InCdSbTe (Pmn21) was studied in r2SCAN+rVV10, where its cell volume per atom equals 34.6 Å³ per atom.